Simulation summary

amorphous SiO2 with 4.1 × 10¹⁴ F atoms/cm², reaction SiMe3(NMe2) → SiMe3* + NMe2* (opening one of the surface's Si-O bonds; SiMe3(NMe2) = (dimethylamino)trimethylsilane), 10 Pa gas pressure, 1.45 nm² cell
functional: transition-state theory on r2SCAN+rVV10
remark: this method missed its lab check on sticking probabilities; an unconfirmed saddle; one patch of a glass that a learned potential made; the slab has a lower form; with estimated vibrations
log10 of the net rate per site in s⁻¹, ignoring competing reactions (150 °C): -9.1
log10 of the net rate per site in s⁻¹, ignoring competing reactions (250 °C): -8.0
log10 of the net rate per site in s⁻¹, ignoring competing reactions (350 °C): -7.2
log10 of the net rate per site in s⁻¹, ignoring competing reactions (450 °C): -7.1